Computed values

formula; system; method; remark; O 1s XPS binding energy shift (initial-state approximation) referenced to the mean of all O sites in the defect-free film [eV]; initial-state ΔBE(O 1s) vs. the same atom without the defect [eV]
non-crystalline InGaZnO4; "O atom (bonded to 2 Ga and 1 Zn; 2.82 Å from the defect) at interstitial H (charge -1; as a hydroxyl; nearest metals In at 2.4 Å, Zn at 2.5 Å, Ga at 2.6 Å, Zn at 2.9 Å and In at 3.0 Å)"; r2SCAN; "not checked against measurements; a learned potential made the glass; the structure isn't a minimum in HSE06; it may ionize in a larger cell; metals trap two of the electrons, and in HSE06 such forms are almost never as stable as charge +1; without the cell's charged background, about 0.2 eV higher per unit of positive charge; with the core hole its sign may differ"; 0.19; -0.28